Pd6Cd (space group R-3), on the lattice of Pd6In; HSE06 hybrid DFT; computed energy band gap 0.0 eV
SnZn4Se5 (space group I4/mmm); OFR2; density of states within about 0.2 eV of the Fermi energy 0.195 states/eV per atom
NbCo2Si (space group Fm-3m); DFT-LDA; volume 12 Å^3/atom
Ba3Cu2P4 (space group C2/m); PET-OMat-S (machine-learned potential) (remark: without LO-TO splitting); highest optical phonon frequency at Γ 355 cm^-1
K₂MnCl₄Br₂ (space group I4/mmm, no. 139), +2.4% uniaxial strain parallel to [001]; MACE-MPA-0 (machine-learned potential); volume 29 Å^3/atom
Ca₃GeO₅ (space group P4̄3m, no. 215); HSE06 hybrid DFT; computed energy band gap 4.1 eV
HfCr₄Al₃ (space group P4/mmm, no. 123); r2SCAN meta-GGA; heat of formation -0.1 eV/atom
V₂MoSe₂Te₄ (space group P3m1, no. 156); r2SCAN meta-GGA; net spin moment 0.2 μB per atom